First-principles data

Within r²SCAN with HSE06 band edges, Cl on S's site in CuNbS3 [Pnma] (site 4c at 0.42 0.25 0.1) (remark: further charges may be stable) is found to have a number of unpaired electrons in the +1 charge state of 0.00 and a number of unpaired electrons in the 0 charge state of 1.
the barium hexafluorostannate(14-50) surface [R-3] (F (out of BaSnF2) termination above a half layer of F, a half layer of F, BaSnF (out of BaSnF2) and 2 F) was studied in r2SCAN, where its outward relaxation of surface F atoms relative to the slab center equals -0.04 Å.
The S_N-Vac_Al complex in wurtzite aluminum nitride [P63mc] was studied in r2SCAN (remark: S_N–v_Al can rearrange into a lower defect; v_Al can rearrange into a lower defect), where its E_bind (S_N^+ + Vac_Al^0 ⇌ (S_N-Vac_Al)^+, positive = bound) equals 2.07 eV, its E_bind (S_N^+ + Vac_Al^- ⇌ (S_N-Vac_Al)^0, positive = bound) equals 2.50 eV, its E_bind (S_N^+ + Vac_Al^2- ⇌ (S_N-Vac_Al)^-, positive = bound) equals 2.94 eV and its E_bind (S_N^+ + Vac_Al^3- ⇌ (S_N-Vac_Al)^2-, positive = bound) equals 3.35 eV.
Within HSE06, the Vac_P defect in Be2Ge2AsP3 [C2] (site multiplicity 2, Wyckoff letter b, coordinates 0, 0.78, 0.5) is found to have a (+/0) CTL above the VBM of 0.64 eV, a (+/0) CTL below the CBM of 0.84 eV, a (0/-) CTL above the VBM of 0.99 eV and a (0/-) CTL below the CBM of 0.49 eV.
the Y5Al4(100) surface [C2/m] (Y termination above Al) was studied in r2SCAN, where its half the trace of the surface stress tensor (tensile positive) equals 0.8 N/m.
Within r2SCAN, the BiCrO4F(001) surface [C2/m] (O termination above CrO) is found to have a half the trace of the surface stress tensor (tensile positive) of 0.4 N/m.
Within r2SCAN, the TiV2C2(103) surface [Immm] (V termination above TiC2) is found to have a γ_surf of 2.28 J/m^2.
Within HSE06, the MgV4O10(001) surface [P-1] (O termination above V, from the bulk band edges) is found to have an electron affinity χ of 6.50 eV.
The (10-11) surface of Y2CS [R-3m] (ending in half a plane of S over Y) was studied in r2SCAN, where its outward relaxation of surface S atoms relative to the slab center equals 0.10 Å.
Within HSE06, the Vac_Ca defect in γ-tricalcium phosphate (6c position, (x, y, z) = (0, 0, 0.2)) is found to have a (+/0) CTL above the VBM of 0.34 eV, a (+/0) CTL below the CBM of 7.15 eV, a (0/-) CTL above the VBM of 0.77 eV, a (0/-) CTL below the CBM of 6.72 eV, a (-/2-) CTL above the VBM of 0.84 eV and a (-/2-) CTL below the CBM of 6.65 eV.
the Ba3GaS4Br(100) surface [Pnma] (Br termination above S, from the bulk band edges) was studied in HSE06, where its electron affinity χ equals 2.35 eV.
Within DD-RSH-CAM, interstitial Sn in Ruddlesden-Popper Ba2SnO4 [I4/mmm] is found to have a (4+/2+) CTL above the VBM of 2.74 eV, a (4+/2+) CTL below the CBM of 2.99 eV, a (-/2-) CTL above the VBM of 4.85 eV and a (-/2-) CTL below the CBM of 0.88 eV.
Within r²SCAN+U+rVV10, Fe2PdBr6Cl2 [P-3] is found to have a magnetization M of 0.73 μ_B/atom.
Within r2SCAN, the (110) surface of MgGa2TeO6 [C2/c] (ending in O over Ga and O, from the bulk band edges) is found to have an E_vac − E_VBM of 7.35 eV.
A dilute La solute in ZrFe4P2 [P42/mnm] was studied in r2SCAN (remark: it replaces Zr; with a chemical potential of -2.09 eV for the replaced atom), where its solution enthalpy referenced to the pure solute element equals -1.13 eV.
the Cd3Te2Se(010) surface [Cc] (Cd2TeSe termination above Cd, from the bulk band edges) was studied in r²SCAN+rVV10, where its electron affinity χ equals 4.58 eV.